| compound | space group | system | method | vacuum work function [eV] |
|---|---|---|---|---|
| (100) Ru5Si3 surface | Pbam | terminated by a half layer of RuSi, with Si beneath | r2SCAN | 4.64 |
| Ca2Ir3O8 | R-3m | (10-11) surface, ending in Ca over 2 O | r2SCAN | 3.61 |
| UFe2Si2 | I4/mmm | (101) surface, ending in U over Fe | r2SCAN | 2.45 |
| (10-11) BaCu2Ga surface | R-3m | terminated by a half layer of Ga, with Cu beneath | r2SCAN | 3.33 |
| Y2Al | Pnma | (101) surface, ending in Y over Al and 2 Y | r2SCAN | 3.33 |
| TaRuSe4 | Pmn21 | (001) surface, ending in 2 Se over 2 Se and Ta2Ru2 | r²SCAN+rVV10 | 5.40 |
| (110) AuCu3-type YbSn3 surface | - | terminated by a half layer of Sn, with YbSn beneath | r2SCAN | 3.87 |
| Ca3Ni7B2 | R-3m | (10-11) surface, ending in Ca over Ni, Ca and B | r2SCAN | 2.82 |
| (0001) Zr5Sn3N surface | P6_3/mcm | Zr3Sn3-terminated, with Zr2N beneath | r2SCAN | 4.24 |
| Zr3CoNiIrAl3 | P-6 | (11-21) surface, ending in NiAl over Zr | r2SCAN | 4.32 |
| (0001) ScPtSn surface | P-62c | Sc3Pt-terminated, with Pt beneath | r2SCAN | 3.13 |
| SrLa3Te4 | Cmmm | (110) surface, ending in half a plane of SrLa over 2 Te | r²SCAN+rVV10 | 2.56 |
| (110) Sr2CoAuN surface | P4/mmm | terminated by a half layer of Sr, with CoAuN beneath | r2SCAN | 2.53 |
| (001) CrFe2Rh surface | I4/mmm | terminated by 2 Fe, with CrRh beneath | r2SCAN | 4.35 |
| (010) CeNi4Si surface | Cmmm | CeSi-terminated, with Ni beneath | r2SCAN | 3.08 |
| (001) LaCu2Ge2 surface | I4/mmm | La-terminated, with Ge beneath | r2SCAN | 2.08 |
| BiInTe2 | R3m | (01-12) surface, ending in Te over Bi, Te and In | r²SCAN+rVV10 | 4.45 |
| Ti3Rh2In3 | P-62m | (0001) surface, ending in half a plane of Ti over Rh2In3 | r2SCAN | 3.37 |
| (001) CaAuSi surface | Imm2 | terminated by a half layer of Ca, with Ca and 2 Si beneath | r2SCAN | 2.55 |
| (0001) hexagonal Laves phase YOs2 surface | - | Os-terminated, with Y beneath | r2SCAN | 3.10 |
| (001) Bi3RhO7 surface | C222_1 | terminated by 2 O, with BiRh beneath | r2SCAN | 5.12 |
| RhBi3 | Pnma | (100) surface, ending in Bi over Bi, RhBi and Bi | r²SCAN+rVV10 | 4.04 |
| (101) CoNiSi4 surface | P4/mmm | terminated by 2 Si, with CoNi beneath | r2SCAN | 5.00 |
| (100) Ta4CoP surface | P4/mcc | terminated by a half layer of P, with Ta beneath | r2SCAN | 4.33 |